Calculated properties

Compound  Space group  Case  Functional  Remark  Formation energy with the Fermi level at midgap [eV]
O9 Si3 Sn1 Sr1  P-6c2  Al_Sn, at the chemical potential limit most favorable to the defect  r²SCAN with HSE06 band edges  further charges may be stable  0.79
N2 Sr1 Ti1  P4/nmm  Nb_Ti, at the chemical potential limit most favorable to the defect  r²SCAN with HSE06 band edges  further charges may be stable  -0.86
praseodymium indate  Pnma  Tm_Pr, at the chemical potential limit most favorable to the defect  r²SCAN with HSE06 band edges  further charges may be stable  0.58
Ba2 Hf1 O4  I4/mmm  Nb_Hf, at the chemical potential limit most favorable to the defect  r²SCAN with HSE06 band edges  -  -1.32
lanthanum niobate  I4_1/a  W_Nb, at the chemical potential limit most favorable to the defect  r²SCAN with HSE06 band edges  -  -0.89
ferroelectric orthorhombic hafnium oxide  -  F_i, at the chemical potential limit most favorable to the defect  r²SCAN with HSE06 band edges  -  1.12
ordered Hf0.5Zr0.5O2  Cmmm  Hf_Zr, at the chemical potential limit most favorable to the defect  r²SCAN with HSE06 band edges  -  -0.07
magnesium oxide  -  Cu_Mg, at the chemical potential limit most favorable to the defect  r²SCAN with HSE06 band edges  -  0.59
Ag1 Al1 Cd2 O4  I-42m  Co_Al, equilibrated with the crystal's decomposition phases  r²SCAN with HSE06 band edges  -  0.39
Ag6W3O8(TeO3)4  C2/c  Te on W's site, site 8f at 0.16 0.31 0.34, in equilibrium with the phases into which the crystal would decompose  r²SCAN with HSE06 band edges  -  0.47
GaNbO4  C2/m  O vacancy, site 4i at 0.14 0 0.02, in the growth that favours it most  r²SCAN with HSE06 band edges  -  -0.01
Bi12 O20 Sn1  I23  Mn_Sn, at the chemical potential limit most favorable to the defect  r²SCAN with HSE06 band edges  -  -0.76
Ruddlesden-Popper barium orthostannate  -  La_Ba, at the chemical potential limit most favorable to the defect  r²SCAN with HSE06 band edges  further charges may be stable  -0.30
Ba2 Ca1 O6 U1  C2/m  vanadium-on-U substitution, at the chemical potential limit most favorable to the defect  r²SCAN with HSE06 band edges  -  1.49
magnesium selenate  Pnma  Va_O, Wyckoff 4c, x = 0.12, y = 0.25, z = 0.79, at equilibrium with the competing phases the host would decompose into  r²SCAN with HSE06 band edges  further charges may be stable  0.78
strontium orthostannate  Cmce  Al_Sn, at the chemical potential limit most favorable to the defect  r²SCAN with HSE06 band edges  further charges may be stable  0.27
Ruddlesden-Popper SrLa2Al2O7  I4/mmm  V on Al's site, in the growth that favours it most  r²SCAN with HSE06 band edges  -  -0.59
La2Si2O7  P1  N on O's site, site 1a at 0.56 0.63 0.11, in the growth that favours it most  r²SCAN with HSE06 band edges  -  1.14
Ge1 Hg2 O4  Fddd  Al_Ge, equilibrated with the crystal's decomposition phases  r²SCAN+rVV10 with HSE06 band edges  -  1.74
LaTa3O9  Pnma  Cl on O's site, site 4c at 0.44 0.25 0.52, in the growth that favours it most  r²SCAN with HSE06 band edges  further charges may be stable  0.88
rutile (titanium dioxide)  -  Zn_i, at the chemical potential limit most favorable to the defect  r²SCAN with HSE06 band edges  further charges may be stable  -0.82
monoclinic CaGe2O5  -  Sb_Ge, Wyckoff 4a (0, 0, 0), at the chemical potential limit that most favors the defect  r²SCAN with HSE06 band edges  -  -0.33
O2 Sb2 Se3 Sr2  C2/m  Te_Sb, at the chemical potential limit most favorable to the defect  r²SCAN with HSE06 band edges  further charges may be stable; By its imaginary polar vibration the perfect crystal would distort at 0 K, and these numbers are for the undistorted form  0.85
Bi12 Ge1 O20  I23  Sb_Ge, at the chemical potential limit most favorable to the defect  r²SCAN with HSE06 band edges  -  0.10